DFT results

DFT (PBEsol) predicts that the band of the Si-O stretch of O bonded to Mo and Si (mixed with the Mo-O stretch of O bonded to Mo and Si; one mode per cell) at the reacting site after the step O-MoOCl3* + NH3 → O-MoOCl2(NH2)* + HCl (earlier: MoOCl4 binds at O-H and loses Cl as HCl) on α-cristobalite SiO2(101) with 4.9 single silanols per nm² (1.6 nm² cell) (remark: the product may have lower forms) has a bond length averaged over the stretching bonds of 1.631 Å.